First-principles data

We ran DFT-HSE06 on an O vacancy near the interface of HfO2/SiO2 on Si(110) (2.2 Å into the amorphous SiO2 from interface 2, the first interface of SiO2 with HfO2, at a site bonded to 1 Hf + 1 Si) (remark: one site in one model; this method missed its lab check) and found that its isotropic 29Si hyperfine parameter at the most spin-polarized atom in charge state +1 is -661.6 MHz.